First-principles data

We ran DFT-r2SCAN on substitutional F on the N site in the TiN(001)/m-HfO2(010)/TiN(001) MIM stack, O-rich by 7.5 per nm² (interface 1, electrode-side interfacial plane, coordination 5 Ti, 9.4×10^13 cm^-2) (remark: one site in one model; includes a wider rearrangement of the stack; not checked against measurements) and found that its formation energy at the electrode's Fermi level (against F2 molecules and N2 molecules) is -3.77 eV.